Simulation summary

W(110) (bare) against a-Si3N4 terminated by NH2 at 4.3 per nm² and NH at 4.3 per nm², initial uptake of Mo(CO)6 after the inhibitor thiophene (100 Pa; a layer with a one-molecule gap in each cell wherever it stays), precursor gas at 10 Pa | transition-state theory on rev-vdW-DF2//r²SCAN+rVV10 (no better than guessing on published processes) (remark: this method missed its lab check on sticking probabilities; first steps on ideal surfaces, not a film's selectivity; one patch of a glass that a learned potential made; the slab has a lower form; this approach missed its lab check on selectivity; uptake on W(110) may be too high) | lg of the substrate-to-substrate uptake rate ratio, W(110) divided by Si3N4, T = 150 °C 13.2 | lg of the substrate-to-substrate uptake rate ratio, W(110) divided by Si3N4, T = 250 °C 11.5 | lg of the substrate-to-substrate uptake rate ratio, W(110) divided by Si3N4, T = 350 °C 10.3